1. In<sub>2</sub>MgSb in Cm: WC density of states within about 0.4 eV of the Fermi level 0.350 states/eV per atom
2. SnZnSc<sub>2</sub>O<sub>6</sub> in R3: DFT (PBEsol) elastic constant C13 109.7 GPa, elastic constant C33 229.2 GPa, elastic constant C44 59.42 GPa